Calculated properties

Calculations on triclinic CdHg3Zn2Se6 (P1, #1) with GGA-PBEsol yield a mixing energy relative to Cd2ZnSe3 and Hg2ZnSe3 in the Imm2 structure of 1.029 meV per atom, a polycrystalline Poisson's ratio ν (Hill average) of 0.353, a polycrystalline longitudinal sound velocity of 3.388 km/s, a shear sound speed (polycrystalline) of 1.615 km/s and an elastic-constant Debye temperature T_D of 181.7 K.